We ran r2SCAN-L on B2 NiMn in Pm-3m, #221 (+4.5% uniaxial strain along [111]) and found that its net moment is 2.27 μB per atom.

When orthorhombic MnGa in Cmcm, #63 is calculated with SCAN+rVV10, the net moment is 1.66 μB per atom.

We ran PBEsol+SOC on cubic Rb2VMnF6 in Fm-3m, #225 and found that its net moment is 0.20 μB per atom.

When ScMnPt2 in I4/mmm is calculated with AM05, the net moment is 1.08 μB per atom.

When rhombohedral MnGaF6 in R-3, #148 is calculated with SCAN+rVV10, the net moment is 0.50 μB per atom.

We ran BLYP on tetragonal CuMnAs in P4/nmm, #129 (-1% biaxial strain in the (001) plane) (remark: not the ground state) and found that its net moment is 0.86 μB per atom.

When NiCN2 in R-3m (-4.5% biaxial strain in the (0001) plane) is calculated with PBEsol+SOC, the net moment is 0.00 μB per atom.

We ran rVV10 on rhombohedral Li2RuCl6 in R-3, #148 and found that its net moment is 0.22 μB per atom.

When cubic Ni7Ge in Fm-3m, #225 is calculated with DFT-HSE06, the net moment is 0.65 μB per atom.

When tetragonal CsLiMnTe2 in I-4m2, #119 (+0.8% biaxial strain in the (001) plane) is calculated with LAK (remark: not the ground state), the net moment is 1.00 μB per atom.

When V2NbFe in P4/mmm is calculated with DFT-PBEsol, the net moment is 0.07 μB per atom.

When tetragonal GdSnAl3 in I4mm, #107 (on the lattice of GdGaAl3) is calculated with HSE03, the net moment is 1.44 μB per atom.

When monoclinic CrAu4 in C2/m, #12 (+4.5% biaxial strain in the (001) plane) is calculated with DFT-HSE06, the net moment is 0.00 μB per atom.

When tetragonal PdNi2Al in P4/mmm, #123 (-1% uniaxial strain along [001]) is calculated with DFT-HSE06, the net moment is 0.32 μB per atom.

When MnGe4S2Se3 in R3m is calculated with DFT-r2SCAN (remark: not the ground state), the net moment is 0.50 μB per atom.

We ran optB86b-vdW+SOC on orthorhombic HfCrPt4 in Pmmm, #47 (remark: not the ground state) and found that its net moment is 0.32 μB per atom.

We ran DFT-r2SCAN on monoclinic SrRuO4F in C2/m, #12 (on the lattice of CaRuO4F) and found that its net moment is 0.14 μB per atom.

When Y3Co2Zn in P4/mmm is calculated with DFT-r2SCAN, the net moment is 0.19 μB per atom.

When monoclinic Fe5Si in C2/m, #12 is calculated with DFT-PBEsol, the net moment is 1.57 μB per atom.

We ran PBEsol+SOC on NiAg in R-3m (remark: doubtful) and found that its net moment is 0.26 μB per atom.

When tetragonal Rb2CuF5 in P4/mmm, #123 is calculated with DFT-r2SCAN (remark: not the ground state), the net moment is 0.25 μB per atom.

When Mn2InSbO6 in R3 (on the lattice of Mg2InSbO6) is calculated with DFT-PBEsol, the net moment is 0.99 μB per atom.

We ran optB86b-vdW on orthorhombic Mn2SnSe4 in Cmmm, #65 and found that its net moment is 0.00 μB per atom.

When tetragonal Rb2VF4 in I4/mmm, #139 (+1% biaxial strain in the (001) plane, other dimensions held) is calculated with DFT (LDA), the net moment is 0.00 μB per atom.